ωB97X-D3(BJ) run on gaseous LuH⁺, doublet, cation of: lutetium monohydride finished: Lu-H distance = 1.836 Å
ωB97X-D3(BJ) run on gaseous LuH2, name: lutetium dihydride finished: Lu-H distance (center to ligand) = 1.930 Å, H-Lu-H angle = 119 degrees